Calculated properties

crystal; space group; case; method; result
TaNbCN(11-20) slab; R3m, #160; 7.9 Å thick layer; optB88-vdW; WF 4.3 eV
TaAl(110) slab; P4/mmm, #123; 7.9 Å thick layer; SevenNet-l3i5 (machine-learned potential); surface energy σ 2.0 J/m2